GGA-PBEsol gives Na segregated at the Σ5 (210)[001] symmetric tilt grain boundary in bcc Mo (1 solute atom per 0.89 nm²) (remark: the same calculation in r2SCAN missed its lab check) a segregation energy from a substitutional site in bulk Mo (negative if bound) (most stable site) of -0.89 eV.